[MACE-MPA-0 (machine-learned potential)] Sc₂YAlO₆ (R3): formation energy = -3.5 eV/atom
[PET-MAD-S 1.6 (machine-learned potential)] Ge₅Si₇ (Cm): formation energy = 0.0 eV/atom
[PBE+U] Ba₂IrMnO₆ (I4/mmm): formation energy = -2.3 eV/atom
[PBE+U] Ag₅MnAsO₆ (P3̄1c): formation energy = -1.0 eV/atom
[MACE-MPA-0 (machine-learned potential)] MgB₂Ge₂ (Pnnm): formation energy = 0.3 eV/atom
[PBE] KSbS₂ (R3̄m): formation energy = -0.7 eV/atom
[PET-OMat-S+D3(BJ) (machine-learned potential)] TiSn2S3Se3 (P3m1): formation energy = -0.7 eV/atom
[SevenNet-l3i5 (machine-learned potential)] Mg₃HfSn₂O₉ (P4/mmm): formation energy = -1.8 eV/atom
[PBE] WGa₄ (Immm) (remark: doubtful: it includes the strain energy of another functional's geometry): formation energy = 0.3 eV/atom
[r2SCAN+D3(BJ)] W2S3Se (P-6m2), P-6m2 order with 15% unlike pairs: formation energy = -0.9 eV/atom
[PBE] ordered Ru₂Ge₀.₅Sn₀.₅ (P6̄): formation energy = 0.2 eV/atom
[r2SCAN] ordered Ta₀.₇₅Nb₀.₂₅C (Pm3̄m): formation energy = -0.7 eV/atom
[PBE] LaYRu₄As₄ (C2/m): formation energy = -0.7 eV/atom
[vdW-DF-C09] MgSn5O6 (P4mm): formation energy = -1.7 eV/atom
[PBE+D3] ordered In₀.₅Ga₀.₅S (P6̄m2): formation energy = -0.7 eV/atom
[PBE] W3ReO12 (P4/mmm): formation energy = -2.0 eV/atom
[r2SCAN] BaSrMo2O6 (P4/mmm) (remark: doubtful: it includes the strain energy of another functional's geometry): formation energy = -2.6 eV/atom
[SCAN] MoZr₅N₆ (P6̄m2) (remark: doubtful: it includes the strain energy of another functional's geometry): formation energy = -1.6 eV/atom
[RPBE] Mg₄CuGaO₆ (P2/m) (remark: doubtful: it includes the strain energy of another functional's geometry): formation energy = -1.9 eV/atom
[PBEsol] ordered EuSe₀.₅Te₀.₅ (P4/mmm): formation energy = -1.9 eV/atom
[WC] Al₃NP₂ (P3m1) (remark: doubtful: it includes the strain energy of another functional's geometry): formation energy = -0.6 eV/atom
[PBEsol] LiMgP (P4/nmm): formation energy = -0.7 eV/atom
[PBE] CaRu2SnO6 (R32): formation energy = -1.4 eV/atom
[PET-OMat-S (machine-learned potential)] SrMgAgN (F-43m): formation energy = 0.3 eV/atom